We ran DD-PBE0 on HSE06 geometries on the Sc_Hf–V_O center in Hf1 O4 Zr1 (Pc) (polar orthorhombic phase, Hf and Zr in alternate (001) planes, charge +2, spin 1/2, on the O site with 2 Hf and 1 Zr at a mean 2.11 Å, about C1 symmetry, nucleus: O with 1 Hf at 2.09 Å and 2 Zr at 2.10 to 2.16 Å, 2.6 Å from the atom with the most spin) and found that its isotropic hyperfine parameter a for ¹⁷O is -6.60 MHz, its axial component of the ¹⁷O hyperfine tensor, (A∥ − A_iso)/2 is -6.71 MHz, its quadrupolar coupling constant χ of oxygen-17 is 1.06 MHz and its net spin within the atom's Voronoi cell is 0.037 electrons.